First-principles data

* MgSiF6 (R-3): diffusion Monte Carlo on cohesion (with LDA's fixed nodes, against r²SCAN) diffusion Monte Carlo correction to the cohesive energy 0.04 eV per atom
* Cr3Fe5Ni3MgO16 (Cm): r²SCAN maximum local magnetic moment 3.76 μ_B, spontaneous magnetization 0.00 T, ferromagnetic stabilization energy relative to the lowest competing magnetic order -226 meV per magnetic atom
* chalcopyrite ZnGeP2 (I-42d): r²SCAN net magnetic moment μ 0.0 μ_B/atom
* Ga2SiS5 (Imm2): r²SCAN+rVV10 V/N 21 Å3/atom
* CuZrSc2 (Cmcm): r²SCAN density 4.90 g/cm^3, E_compound − E_competing phases 59 meV/atom, cohesive energy per atom 4.51 eV per atom, N(EF) 0.91 per eV per atom
* AlAgSr (Pmma): r²SCAN V/N 25 Å3/atom
* In5Si2 (C2/m): r²SCAN E_f 0.0 eV per atom
* TaHfGa2N5 (Pna2_1): r²SCAN V/N 12 Å3/atom
* Sn2Ru4FeMn (P4/mmm): r²SCAN modulus of rigidity (G) 106 GPa, E 273 GPa
* HfHO (P-4m2): r²SCAN bulk modulus K 183 GPa
* AgInO5As (P-1): r²SCAN+rVV10 E_f -1.3 eV per atom
* cesium antimony bromide (Cs3Sb2Br9) (P-3m1), (10-10) slab: r²SCAN+rVV10 surface energy per unit area 0.2 J/m²